Simulation summary

crystal & system & functional & remark & energy of the transition state less that on the clean surface, both relative to the gas [eV] \\
\hline
HCOOH* → HCOO* + H* on Cp-precovered Ru(0001) (1.9 Cp/nm²) & in-plane cell area 1.59 nm² & r2SCAN+rVV10//rev-vdW-DF2 & the same calculation in rev-vdW-DF2 missed its lab check on clean surfaces' barriers; the clean surface's cell may differ in width & -0.09 \\
bond scission HCHO(a) → CH$_2$(a) + O(a) on Mo(110) with an ethylbenzene adlayer of 1.7 molecules/nm² & 1.75 nm² cell, PhEt: ethylbenzene & optB88-vdW//rev-vdW-DF2 & the same calculation in rev-vdW-DF2 missed its lab check on clean surfaces' barriers; the search may have missed a lower arrangement of the layer; the clean surface's cell may differ in width & 0.05 \\
NH$_3$* → NH$_2$* + H* on Cp-precovered Rh(211) (1.7 Cp/nm²) & in-plane cell area 1.78 nm² & RPBE//rev-vdW-DF2 & the search may have missed a lower arrangement of the layer; the clean surface's cell may differ in width & 0.17 \\
the reaction (CH3)2NNH2* → CH3N(CH2)NH2* + H* on Ir(111) precovered with 7.8 NH per nm² & 1.03 nm² cell & rev-vdW-DF2 & this method missed its lab check on clean surfaces' barriers; the layer has a lower arrangement that the search missed; it binds differently on the clean surface & 1.77 \\